formula & symmetry & method & result \\
\hline
Na$_4$Dy$_3$ScTe$_8$ & R$\bar{3}$m & r2SCAN+rVV10 & electron DOS effective mass 1.1 m_e; effective DOS N$_c$ (T = 300 K) 3e+19 cm⁻³; E$_{CB2}$ − E$_{CB1}$ 0.00 eV; effective mass (holes) 0.48 m_e; hole DOS effective mass 1.0 m_e; N$_v$ at 300 K 2.6e+19 cm⁻³ \\
K3TmBi2S6 & C2/m & r2SCAN+rVV10 & electron DOS effective mass 1.1 m_e; effective DOS N$_c$ (T = 300 K) 3.1e+19 cm⁻³; E$_{CB2}$ − E$_{CB1}$ 1.00 eV; effective mass (holes) 0.97 m_e; hole DOS effective mass 6.6 m_e; N$_v$ at 300 K 4.3e+20 cm⁻³ \\
TlFeBr$_3$ & Pnma & r2SCAN+U+rVV10 & electron DOS effective mass 3.0 m_e; effective DOS N$_c$ (T = 300 K) 1.3e+20 cm⁻³; energy of the next same-spin conduction band above the lowest conduction band 0.00 eV; effective mass (holes) 1.3 m_e; hole DOS effective mass 1.6 m_e; N$_v$ at 300 K 5.2e+19 cm⁻³ \\
Y$_2$CBr$_2$ & R$\bar{3}$m & r2SCAN+rVV10 & electron DOS effective mass 2.5 m_e; effective DOS N$_c$ (T = 300 K) 1e+20 cm⁻³; E$_{CB2}$ − E$_{CB1}$ 3.07 eV; effective mass (holes) 2.0 m_e; hole DOS effective mass 5.5 m_e; N$_v$ at 300 K 3.2e+20 cm⁻³ \\
AgC$_3$O$_5$N$_5$ & P2$_1$/c & r2SCAN & electron DOS effective mass 13 m_e; effective DOS N$_c$ (T = 300 K) 1.1e+21 cm⁻³; E$_{CB2}$ − E$_{CB1}$ 0.00 eV; effective mass (holes) 22 m_e; hole DOS effective mass 19 m_e; N$_v$ at 300 K 2.1e+21 cm⁻³ \\
C$_8$H$_{18}$Cl$_2$N$_6$O$_4$Pt & P$\bar{1}$ & r2SCAN+rVV10 & electron DOS effective mass 12 m_e; effective DOS N$_c$ (T = 300 K) 9.9e+20 cm⁻³; E$_{CB2}$ − E$_{CB1}$ 0.36 eV; effective mass (holes) 4.5 m_e; hole DOS effective mass 6.2 m_e; N$_v$ at 300 K 3.9e+20 cm⁻³ \\
BaCa$_2$(AsO$_4$)$_2$ & R$\bar{3}$ & r2SCAN & electron DOS effective mass 0.46 m_e; effective DOS N$_c$ (T = 300 K) 7.8e+18 cm⁻³; E$_{CB2}$ − E$_{CB1}$ 1.22 eV; effective mass (holes) 7.8 m_e; hole DOS effective mass 13 m_e; N$_v$ at 300 K 1.2e+21 cm⁻³ \\
Cs6Po2Se & Immm & r2SCAN+rVV10 & electron DOS effective mass 0.31 m_e; effective DOS N$_c$ (T = 300 K) 4.3e+18 cm⁻³; E$_{CB2}$ − E$_{CB1}$ 0.73 eV; effective mass (holes) 4.1 m_e; hole DOS effective mass 8.0 m_e; N$_v$ at 300 K 5.7e+20 cm⁻³ \\
Cs3La2BiSe6 & C2/m & r2SCAN+rVV10 & electron DOS effective mass 1.5 m_e; effective DOS N$_c$ (T = 300 K) 4.8e+19 cm⁻³; E$_{CB2}$ − E$_{CB1}$ 0.23 eV; effective mass (holes) 2.0 m_e; hole DOS effective mass 5.9 m_e; N$_v$ at 300 K 3.6e+20 cm⁻³ \\
NdBi(PO$_4$)$_2$ & I$\bar{4}$m2 & r2SCAN & electron DOS effective mass 5.1 m_e; effective DOS N$_c$ (T = 300 K) 2.9e+20 cm⁻³; E$_{CB2}$ − E$_{CB1}$ 0.26 eV; effective mass (holes) 1.3 m_e; hole DOS effective mass 3.4 m_e; N$_v$ at 300 K 1.6e+20 cm⁻³ \\
TlAgCoCl4 & I-4 & r2SCAN+U+rVV10 & electron DOS effective mass 15 m_e; effective DOS N$_c$ (T = 300 K) 1.4e+21 cm⁻³; energy of the next same-spin conduction band above the lowest conduction band 0.00 eV; energy offset to the CBM of the other spin channel 1.36 eV; effective mass (holes) 3.3 m_e; hole DOS effective mass 2.1 m_e \\
LiBiAs$_2$O$_7$ & C2 & r2SCAN & electron DOS effective mass 1.1 m_e; effective DOS N$_c$ (T = 300 K) 2.7e+19 cm⁻³; E$_{CB2}$ − E$_{CB1}$ 1.06 eV; effective mass (holes) 1.5 m_e; hole DOS effective mass 2.7 m_e; N$_v$ at 300 K 1.1e+20 cm⁻³ \\